Simulation summary

Compound & Space group & Method & Energy of formation [eV per atom] \\
\hline
Co2TiSe3 & P21/m & r2SCAN+rVV10 & -0.67 \\
Ti5ON4 & Immm & r2SCAN & -2.08 \\